crystal; space group; functional; result
Ca2Y2Al4O11; Cm, monoclinic; a fit to the RPA's screening (on r2SCAN's bands); inverse screening length 1.46 Å⁻¹
Mg2CdZnO4; I-42m, tetragonal; hybrid DFT (HSE06); theoretical band gap 3.00 eV
Y2NiGe; P21/m, monoclinic; r2SCAN, with independent particles; "imaginary refractive index k of the film at 193 nm 2.02; thin-film refractive index (n) at λ = 193 nm 1.50; thickness giving an optical density (OD) of 3 at a wavelength of 193 nm 54 nm"
HfGeSe; P4/nmm, tetragonal; DFT (r2SCAN); E_form -1.06 eV/atom